Crystal, Symmetry, Method, Remark, Result
ZnGa2Te2Se2, C2, r²SCAN, -, electron effective mass 0.22 m_e
YScSb, P4/nmm, MACE-MPA-0 (machine-learned potential), without LO-TO splitting, highest zone-center phonon 218 cm-1
Ba4MgCd, P4/mmm, SevenNet-0 (machine-learned potential), -, shear modulus (Hill average) 5.71 GPa; Young's modulus (Hill average) 14.95 GPa; elastic constant C11 22.78 GPa; elastic constant C12 7.09 GPa; elastic constant C13 9.25 GPa; elastic constant C33 21.25 GPa
Au2GeSTe2, P3m1, GGA-PBEsol, without LO-TO splitting, highest zone-center phonon 190 cm-1